triclinic RhAg₂₄Sb₇O₃₂ (P1, No. 1) by r²SCAN (remark: the magnetic order is undecided) => net spin moment 0.03 Bohr magnetons per atom
monoclinic NiGeO₂ (P2₁/c, No. 14) by r2SCAN+U => net spin moment 0.00 Bohr magnetons per atom
hexagonal In₃Rh₂Y₃ (P-62m, No. 189) by r²SCAN => net spin moment 0.00 Bohr magnetons per atom
monoclinic InHf₄N (P2/m, No. 10) by GGA-PBEsol => net spin moment 0.00 Bohr magnetons per atom
Os3Pt (I4/mmm) by r²SCAN => net spin moment 0.00 Bohr magnetons per atom
triclinic CuGd₃O₆ (P-1, No. 2) by r2SCAN+rVV10 => net spin moment 0.00 Bohr magnetons per atom
monoclinic CdMgGe₂N₄ (Pc, No. 7) by HSE => net spin moment 0.00 Bohr magnetons per atom
CsB5O8 (Pnma) by HSE => net spin moment 0.00 Bohr magnetons per atom
rhombohedral V₆Ta₇ (R-3m, No. 166) by GGA-PBEsol => net spin moment 0.00 Bohr magnetons per atom
MgCd2Se3 (Cmc21) by r²SCAN => net spin moment 0.00 Bohr magnetons per atom
orthorhombic TiScN (Pnma, No. 62) by r²SCAN => net spin moment 0.00 Bohr magnetons per atom
orthorhombic Y₄GeTe₃ (Cmmm, No. 65) by r2SCAN+rVV10 => net spin moment 0.00 Bohr magnetons per atom
TbY2Ni (Pnma) by r²SCAN (remark: 4f moments left out) => net spin moment 0.17 Bohr magnetons per atom
hexagonal CdRhCe (P-62m, No. 189) by r²SCAN (remark: the magnetic order is undecided) => net spin moment 0.33 Bohr magnetons per atom
tetragonal SnHgCuAgTe₄ (I-4, No. 82) by HSE => net spin moment 0.00 Bohr magnetons per atom
cubic Pd₁₃Te₃ (Fd-3m, No. 227) by r²SCAN => net spin moment 0.00 Bohr magnetons per atom